First-principles data

Compound & Symmetry & Method & Remark & Magnetic moment [μ_B/atom] \\
\hline
Cs2Bi2V2WO12 & C2/c & r2SCAN & - & 0.00 \\
Pd6Zn5 & I4/mmm & r2SCAN & - & 0.00 \\
TbTeF & P213 & r2SCAN & 4f moments left out & 0.00 \\
Mg2CuAl3 & P63/mmc & PBEsol & - & 0.00 \\